Simulation summary

r2SCAN gives the neutral point defect V$_{\mathrm{Ag}}$ (site 3 of 5) in tetragonal Ag$_{12}$InSn$_{3}$ in P4/mmm, no. 123 (32-atom simulation cell) a density of states within about 0.4 eV of the Fermi level of 0.330 states/eV per atom.

PBEsol gives tetragonal TiCo$_{2}$Al$_{2}$ in I4mm, no. 107 a density of states within about 0.2 eV of the Fermi level of 0.719 states/eV per atom, a shear modulus (Hill average) of 83.80 GPa, a Young's modulus (Hill average) of 215.2 GPa, an elastic constant C11 of 288.4 GPa, an elastic constant C12 of 90.63 GPa and an elastic constant C13 of 138.1 GPa.

r²SCAN+SOC gives the (110) surface of V2NbTa2C5 in I4/mmm (6.5 Å film) a density of states within about 0.2 eV of the Fermi level of 0.457 states/eV per atom.

rVV10 predicts that the neutral point defect S$_{\mathrm{i}}$ in trigonal HfTaSSe$_{3}$ in P3m1, no. 156 (24-atom supercell, elemental reference states) has a formation energy of 0.9 eV.

MEAM (force field) predicts that cubic Co$_{7}$Pt in Fm$\bar{3}$m, no. 225 has an energy of mixing from Co and Pt in the Fm-3m structure of -13.21 meV/atom, a Poisson's ratio (Hill average) of 0.323, a longitudinal speed of sound in a polycrystal of 5.617 km/s, a transverse speed of sound in a polycrystal of 2.874 km/s and an elastic Debye temperature of 417.7 K.

r2SCAN predicts that Ni substituting for Cu (site 2 of 3) in Y6CoCu5 in C2/m (1 in 10) has a substitution energy of -0.2 eV.

LDA+SOC gives tetragonal Ni$_{7}$As$_{2}$Te in I4/mmm, no. 139 a density of states within about 0.4 eV of the Fermi level of 0.737 states/eV per atom.

MS-B86bl predicts that the neutral point defect V$_{\mathrm{Zn}}$ (site 3 of 3) in monoclinic Cu$_{6}$Zn$_{6}$In in C2/m, no. 12 (26-atom supercell, elemental reference states) (remark: doubtful: it includes the strain energy of another functional's geometry) has a formation energy of 1.0 eV.

r2SCAN predicts that the point defect Co$_{\mathrm{Ru}}$ in orthorhombic RuGa$_{2}$ in Fddd, no. 70 (on 1 of 16 sublattice sites) has a lattice constant a of 4.721 Å, a lattice constant b of 8.179 Å, a lattice constant c of 8.674 Å, a mean distance from the doped site to its 10 nearest neighbours of 2.639 Å and a change in volume per atom of -0.291 %.

r2SCAN predicts that the point defect Ag$_{\mathrm{Zn}}$ (site 2 of 3) in orthorhombic Ba$_{2}$Au$_{3}$Zn$_{4}$Sn in C222, no. 21 (on 1 of 12 sublattice sites) has a lattice constant a of 6.540 Å, a lattice constant b of 6.557 Å, a lattice constant c of 10.90 Å, a mean distance from the doped site to its 4 nearest neighbours of 2.790 Å and a change in volume per atom of 0.621 %.

r²SCAN-L gives orthorhombic TaNb$_{2}$ in Cmmm, no. 65 a density of states within about 0.2 eV of the Fermi level of 1.487 states/eV per atom.

HSE06 predicts that the point defect Sb$_{\mathrm{Se}}$ (site 1 of 8) in a sheet of Hf$_{3}$Ti$_{2}$Se$_{8}$Te$_{2}$ (on 1 of 16 sublattice sites) has a calculated gap between filled and empty levels of 0.000 eV.

r2SCAN gives the (1 0 0) orthorhombic TiPtSi$_{2}$ surface in Pmn2$_{1}$, no. 31 (4.0 Å thin film) a mean distance to the nearest neighbour of 2.446 Å, a distance between the film's outermost nuclei of 2.282 Å and a shortest distance between two atoms of 2.408 Å.

optPBE-vdW gives the neutral point defect Li$_{\mathrm{i}}$ in rhombohedral CsLaIn$_{2}$Br$_{6}$ in R3, no. 146 (40-atom simulation cell) a calculated widest gap near the Fermi level of 2.658 eV and a calculated gap between filled and empty levels of 0.000 eV.

r2SCAN gives the point defect Cd$_{\mathrm{Ga}}$ (site 3 of 5) in monoclinic Ga$_{5}$P$_{4}$Sb in Cm, no. 8 (on 1 of 15 sublattice sites) a substitution energy of 1.0 eV.

HSE12s predicts that the (0 0 1) tetragonal Ir$_{2}$NiO$_{6}$ surface in P4$_{2}$/mnm, no. 136 (4.6 Å thin film) has a largest spin moment on one atom of 1.764 μB.

LDA gives the (0 0 1) tetragonal MnFe$_{4}$ surface in I4/mmm, no. 139 (7.0 Å thin film) a net magnetic moment of 2.1 μB/atom.

PBEsol gives the (100) surface of In3P2As in Pmn21 (10.5 Å film) a surface energy of 0.6 J/m2.

HSE06 predicts that tetragonal Hf$_{4}$ZrC$_{5}$ in I4/mmm, no. 139 has a density of states within about 0.4 eV of the Fermi level of 0.093 states/eV per atom.

HISS gives the (1 1 0) tetragonal AuZn$_{4}$Ga surface in P4/mmm, no. 123 (7.3 Å thin film) (remark: doubtful) a work function of 4.5 eV.

MACE-MPA-0 (machine-learned potential) gives the (1 0 0) tetragonal AuTlS$_{2}$ surface in P4/mbm, no. 127 (3.7 Å thin film) a surface energy of 0.2 J/m2.

WC gives rhombohedral GaAlS$_{3}$ in R32, no. 155 a calculated widest gap near the Fermi level of 1.274 eV and a calculated gap between filled and empty levels of 1.274 eV.

DD-RSH-CAM predicts that the point defect P$_{\mathrm{O}}$ (site 1 of 3) in monoclinic NaPb$_{2}$O$_{6}$I in P2$_{1}$/c, no. 14 (on 1 of 24 sublattice sites) has a calculated gap between filled and empty levels of 2.101 eV, a net spin moment of the cell of 1 μB and a largest spin moment on one atom of 0.424 μB.

r2SCAN predicts that the (1 0 0) tetragonal CaRhGeSi$_{2}$ surface in I4mm, no. 107 (8.3 Å thin film) (remark: doubtful) has a density of states within about 0.2 eV of the Fermi level of 0.475 states/eV per atom.

BLYP predicts that a neutral B interstitial in Ga3Al4BN8 in Cm (48-atom cell, from the pure elements) (remark: doubtful: it includes the strain energy of another functional's geometry) has a formation energy of 4.1 eV.

PBEsol predicts that rhombohedral KAgF$_{6}$ in R$\bar{3}$m, no. 166 has a calculated widest gap near the Fermi level of 1.386 eV and a calculated gap between filled and empty levels of 1.386 eV.

HSE06 gives the neutral point defect V$_{\mathrm{Sb}}$ in tetragonal Pt$_{5}$SnSb in P4/mmm, no. 123 (28-atom simulation cell) a density of states within about 0.4 eV of the Fermi level of 0.261 states/eV per atom.

HSE06 predicts that the (0001) hexagonal La$_{3}$Co$_{3}$Bi surface in P6$_{3}$/m, no. 176 (10.6 Å thin film) has a density of states within about 0.2 eV of the Fermi level of 0.276 states/eV per atom, a spin polarisation near the Fermi level of -54.45 % and a largest spin moment on one atom of 1.938 μB.

HISS gives tetragonal HfTaSi in P4/nmm, no. 129 a density of states within about 0.2 eV of the Fermi level of 0.277 states/eV per atom.

r²SCAN+rVV10 predicts that Cl substituting for O (site 1 of 2) in Mg2FeTaO6 in R3 (4.17% Cl) (remark: not the ground state) has a net spin moment of the cell of 19 μB and a largest spin moment on one atom of 3.952 μB.

r2SCAN predicts that the point defect Al$_{\mathrm{In}}$ in rhombohedral InGa$_{3}$BP$_{5}$ in R3m, no. 160 (on 1 of 7 sublattice sites) has a lattice constant a of 3.790 Å, a lattice constant c of 46.89 Å, a mean distance from the doped site to its 4 nearest neighbours of 2.319 Å and a change in volume per atom of -0.752 %.

HSE06+D3(BJ) predicts that a sheet of PoBiBr in P3m1 (2 layers) has a calculated band gap of 0.9 eV.